First-principles data

transition-state theory on HSE06-D3(BJ)//r2SCAN+rVV10 with a ωB97M-V cluster correction run on α-cristobalite SiO2(101) surface with 4.9 single silanol groups/nm², reaction O-Si(OH)(OEt)2* + H2O → O-Si(OH)2(OEt)* + EtOH (co-reactant's ligand exchange; following O-H* + Si(OEt)4 → O-Si(OEt)3* + EtOH and then O-Si(OEt)3* + H2O → O-Si(OH)(OEt)2* + EtOH; the grafted Si is bonded to one O of the surface), 1.63 nm² cell (remark: r2SCAN+rVV10 missed its lab check on barriers; a higher saddle may lie on the way) finished: log10 of the rate constant of crossing the barrier in s⁻¹ (from the adsorbed state, 300 °C) = 0.4, log10 of the rate constant of crossing the barrier in s⁻¹ (from the adsorbed state, 400 °C) = 2.1